First-principles data

compound  case  theory  remark  O K-edge absorption onset at a cross section of 0.25 Mb [eV]  centre of gravity of the oxygen K-edge X-ray absorption spectrum over 528–548 eV [eV]  1st peak energy in O K-XANES (of 4 peaks) [eV]  O K-edge absorption peak energy (2nd of 4 peaks) [eV]  energy position of peak 3 of 4 in the O K-edge absorption spectrum [eV]  O K-edge XANES peak energy (peak 4 of 4) [eV]
a-InGaZnO4  O atom (neighbours Zn at 1.93 Å (which has 4 O), Zn at 2.04 Å (5 O), In at 2.12 Å (5 O)), quenched, defect-free, sample ID 3, 1 eV broadening applied, energy calibrant: measured ZnO peak  LAK with a full core hole on r2SCAN geometries  such values missed their lab check; a learned potential made the glass  530.95  538.26  534.0  535.9  538.9  544.8